substitutional Si at the Al site in amorphous Al2O3 between two Ru(0001) electrodes, interface #1, 2.4 Å from the electrode's outermost atomic layer, first shell of 3 O and 2 Ru, 10.5×10¹³/cm²
functional: PBEsol
remark: one site in one model; only its sign was checked against measurements
ΔΦ_B,n (> 0 when the effective work function increases): -0.25 eV

a free-standing (110) film of 6 cation layers cut from tetragonal (P42/nmc) HfO2, indexed on a 3.6 × 3.6 × 5.2 Å cell, 1×2 cell, bare, held to its symmetry
functional: one-shot HSE06 on r²SCAN+rVV10 orbitals and geometries
remark: not checked against measurements; keeps its phase only while its symmetry is held; the k-mesh can miss a band edge
energy from the valence band maximum to the vacuum level (average of both surfaces): 8.87 eV
depth of the conduction band minimum below the vacuum level, averaged over both faces: 3.43 eV
computed electronic band gap (counting any surface states): 5.44 eV

α-TeO2, Ta substitutional on Te (Ta_Te)
functional: r²SCAN with HSE06 band edges
remark: this method missed its lab check
highest thermodynamically stable charge state: 1 e
lowest stable defect charge state: -1 e

bare Cu(111) surface versus the β-Si3N4(0001) surface with 6.0 OH per nm² and 6.0 NH per nm², initial uptake of HfCl4 after the inhibitor acetic acid (100 Pa; a full layer wherever it stays), precursor pressure of 10 Pa
functional: transition-state theory on r²SCAN+rVV10 (no better than guessing on published processes)
remark: this method missed its lab check on sticking probabilities; first steps on ideal surfaces, not a film's selectivity; the limits are for a further step that takes 1 s or no time; the slab has a lower form; this approach missed its lab check on selectivity; uptake on Cu(111) is rough; uptake on hydroxylated Si3N4 may be too low
lower limit of log10(uptake rate on Cu(111) / uptake rate on hydroxylated Si3N4) at 150 °C: 0.0
lower limit of log10(uptake rate on Cu(111) / uptake rate on hydroxylated Si3N4) at 250 °C: 0.0
upper limit of log10(uptake rate on Cu(111) / uptake rate on hydroxylated Si3N4) at 150 °C: 6.8
upper limit of log10(uptake rate on Cu(111) / uptake rate on hydroxylated Si3N4) at 250 °C: 6.5

the aqueous conversion of [Mn(NH2OH)(H2O)5]²⁺ (octahedral, sextet, ligand bound by 1 O on N, protonated at amine N) to [Mn(NH2OH)(H2O)6]²⁺ (capped trigonal prismatic, sextet, ligand bound by 1 amine N, protonated at O on N), balanced by liquid water; ligand, in any protonation state: hydroxylamine
functional: ωB97M-V/SMD//B3LYP-D4 with no outer waters
remark: not checked against measurements
standard free energy change ΔG° at 25 °C: 10.4 kJ mol⁻¹

loss of one H atom from adsorbed C2H5 to the surface, forming C2H4* and H*, on Si-terminated MoSi2(112) in the tetragonal phase
functional: RPBE//rev-vdW-DF2
transition-state energy relative to the adsorbed reactant: 1.93 eV

vacancy-compensated Cd-doped Pca2₁ ZrO2, Cd on 6.25% of cation sites and vacancies on 3.12% of O sites, 0 GPa, Zr30Cd2O62 quasirandom supercell, single configuration, single domain, 1-axis on the long axis, 3-axis on the polarization vector as defined from cubic fluorite
functional: PBEsol
remark: not checked against measurements
stiffness coefficient C44: 71 GPa
stiffness coefficient C55: 71 GPa
stiffness coefficient C66: 99 GPa

Ca-Ti co-doped wurtzite AlN with 8.33% Ca and 8.33% Ti on the cation sites, (0001) film, -2% biaxial strain, one Al40Ca4Ti4N48 SQS, single-domain
functional: r²SCAN+rVV10
remark: not checked against measurements
piezoelectric modulus e33: 1.24 C/m2
piezoelectric modulus e31: -0.64 C/m2
piezoelectric modulus e15: -0.47 C/m2
substrate-clamped piezoelectric coefficient (e31,f): -1.07 C/m2

LiLaGe2 (space group Pnma, #62), DFT-r2SCAN optimised structure, b_0 < a_0 < c_0
functional: r²SCAN + SOC
ballistic conductance per unit area across the (001) plane: 0.118 ×10¹⁵ S/m²
ballistic conductance per unit area across the (100) plane: 0.134 ×10¹⁵ S/m²
ballistic conductance per unit area across the (010) plane: 0.208 ×10¹⁵ S/m²
ballistic conductance per unit area across the (110) plane: 0.198 ×10¹⁵ S/m²
ballistic conductance per unit area across the (101) plane: 0.129 ×10¹⁵ S/m²
ballistic conductance per unit area across the (011) plane: 0.200 ×10¹⁵ S/m²

gas-phase reaction WH2Cp2 → WH2Cp + Cp
functional: a collision-limit estimate on r²SCAN-D4//PBE0-D3(BJ) with Lindemann falloff
remark: not checked against measurements; a ground state's spin is unsure; the products need a change of spin
log10 of an upper bound on the rate constant in s⁻¹ at 300 °C, in 100 Pa of N2: -24.0

Ta((CH3)3CNH2)(NH2) adsorbed on N-terminated ε-TaN(10-11)
functional: RPBE//rev-vdW-DF2
remark: the same calculation in rev-vdW-DF2 missed its lab check
formation energy relative to Ta(s), CH4(g), NH3(g) and H2(g): 2.32 eV

gaseous Hf(MeCp), name: (methylcyclopentadienyl)hafnium
functional: ωB97M-V//ωB97X-D3(BJ)
remark: a ground state's spin is unsure; more diffuse functions might bind the anion more
energy of the relaxed anion relative to the anion at the neutral geometry: -0.03 eV

Al2O3 on InP(001) (In-term.), In atom (bonded to 1 H at 1.74 Å, 1 O at 2.14 Å and 2 P at 2.56 to 2.63 Å; 0.5 Å into the InP from the interface) in a stack
functional: PBEsol ΔSCF on HSE06 geometries
remark: atoms' shifts narrowly missed their lab check; one small model of the interface
ΔBE(In 3d) vs. the InP interior mean: -0.31 eV
In 3d BE shift due to initial-state effects, relative to the average BE inside the InP: -0.66 eV
In 3d final-state shift vs. the mean BE inside the InP layer: 0.35 eV

a-InGaZnO4 obtained at a quenching rate of 3 K ps⁻¹, Ga atom (neighbours O at 1.85, 1.91, 2.00, 2.01 and 2.06 Å; nearest metal In at 3.03 Å; 2.21 Å from the defect) at interstitial H (charge 0; as H on metal; nearest metals Zn at 1.8 Å, Ga at 2.2 Å, Zn at 2.4 Å, Zn at 2.6 Å and Ga at 2.7 Å)
functional: r²SCAN
remark: a learned potential made the glass; this form is never the stable one in HSE06
l = 0 component of the spin population in the atom's PAW augmentation sphere: -0.005 electrons
p-orbital spin population in the atom's PAW sphere: -0.006 electrons
local d spin magnetization in the PAW sphere: 0.002 electrons

4H-SiC, La substitutional on C (La_C), polytype 4H, h site of the C sublattice, charge q = -1, relaxed geometry with off-site La, free-carrier scattering omitted, defect density 1e20/cm³
functional: HSE06 (partly with r²SCAN force constants) + T-matrix and Boltzmann transport
remark: the same calculation in r2SCAN missed its lab check on dopants that give free carriers; the defect's scattering is probably a little low; from a small supercell, whose images affect the defect strongly
κ_L (⊥ c, 300 K): 120 W/(m·K)
κ_L ∥ c at 300 K: 110 W/(m·K)

N-terminated rock-salt TaN(111) / C54 TiSi2(001) junction, bottom first and top last, 7:3 matched surface cells, strain ε_max = 0.3%, close-packed directions offset by 18° from each crystal to the one above, unit cell with a shortest and c longest
functional: PBEsol + SOC + Landauer transport
remark: the same calculation in r2SCAN missed its lab check on sharp joins of pure metals; an idealized interface
specific resistance: 3.35 fΩ m²
average reflection probability for electrons incident from the lower TaN: 86.2 %
mean backscattering probability for electrons from the upper TiSi2: 59.6 %
area-normalized Landauer conductance: 0.2177 ×10¹⁵ S/m²

layered hexagonal (held flat) GaN with Dy on 16.7% of the cation sites, stress-free, one quasi-random Ga40Dy8N48 cell
functional: r²SCAN
remark: not checked against measurements
lattice parameter a: 3.419 Å
lattice parameter c: 4.807 Å

alpha-quartz SiO2, Si vacancy neighboring a C substitutional on Si (V_Si–C_Si), charge -3, spin 1/2, about C1 symmetry, nucleus: Si with 4 O at 1.60 to 1.62 Å, part of the defect, 4.0 Å from the atom with the most spin
functional: r²SCAN on HSE06 geometries
remark: HSE06, which gave the structure, may spread the hole too far
N↑ − N↓ in the atom's Voronoi cell: 0.000 electrons

rutile-phase TiO2 containing 1 Lu in place of Ti and 1 F in place of O per 8 formula units, zero-stress geometry, most favorable configuration found, SG Imm2
functional: DD-PBE0 on r²SCAN+rVV10 geometries
remark: not checked against measurements; 4f levels left out
computed electronic band gap: 3.49 eV

fluorinated hexagonal wurtzite (P6_3mc) ZnO(10-10) with 11.9 F/nm², ligand transfer F* + SiHCl(CH3)2 → H* + SiFCl(CH3)2, which hands H to a top Zn atom (originally bonded to 4 F and 1 O), surface unit cell of 1.34 nm²
functional: RPBE//r²SCAN+rVV10
remark: not checked against measurements; other bonds change too; the surface is metastable, as it has a lower form
energy of reaction between the separated reactants and the separated products: 0.01 eV
reaction energy before product desorption, relative to the separated reactants: 0.29 eV
energy change on desorption of the gaseous product: -0.29 eV

hydroxylated ZrO2(-111) in the monoclinic phase, with 4.5 bridging OH/nm², reaction O-H* + Hf(NMe2)4 → O-Hf(NMe2)3* + HNMe2 (Hf(NMe2)4 = tetrakis(dimethylamido)hafnium) at a full inhibitor layer of acetic acid (bound by AcOH + OH* → C2H3O2* + H2O; 4.5 per nm²), less one molecule per cell,, 1.33 nm² supercell, gas pressure 10 Pa
functional: transition-state theory on rev-vdW-DF2//r²SCAN+rVV10
remark: not checked against measurements; from a constrained structure, not a true saddle; with estimated vibrations
log10 of the reverse rate constant in s⁻¹ at 250 °C: 11.6
log10 of the reactive uptake coefficient at 250 °C: -4.8

the reaction CH2C(O)CHCHC(CC)CC* + O* → CH2C(O)CHCC(CC)CC* + OH* on Ru(10-11)
functional: harmonic transition-state theory on r²SCAN+rVV10//rev-vdW-DF2
remark: the same calculation in rev-vdW-DF2 missed its lab check on barriers
lg(k_f/s⁻¹) at 200 °C, site-normalised, unit coverages: -8.4
lg(k_f/s⁻¹) at 300 °C, site-normalised, unit coverages: -4.5
lg(k_f/s⁻¹) at 400 °C, site-normalised, unit coverages: -1.8
log10 of the backward rate constant in site⁻¹ s⁻¹ at 300 °C and unit coverages: 0.2

HI* on I-precovered Rh(111), 6.0 I nm⁻², 1.01 nm² surface supercell
functional: RPBE//rev-vdW-DF2
remark: the same calculation in rev-vdW-DF2 missed its lab check on clean surfaces; an adsorbed state may be short-lived
change in adsorbate binding energy from the clean surface (positive = weakened, negative = strengthened): 0.52 eV

a-Si3N4 slab terminated by NH2 (4.3 nm⁻²) and NH (4.3 nm⁻²), reaction Mo(CO)6 → MoC6O6(NH2)* (in which the surface's Si-N bond parts, with what it took from the surface in brackets) at a full inhibitor layer of butanoic acid (bound by nPrCOOH + NH2* → C4H7O2* + NH3; 4.3 per nm²), 1.16 nm² surface unit cell
functional: r²SCAN+rVV10
remark: not checked against measurements; an unconfirmed saddle; its edge-sharing tetrahedra may be unusually reactive; one patch of a glass that a learned potential made; the slab has a lower form
apparent barrier (transition state vs. separated reactants): 1.77 eV
activation barrier relative to the adsorbed state: 2.28 eV
change in transition-state energy due to the inhibitor (inhibited − uninhibited, most favorable site on each): 0.77 eV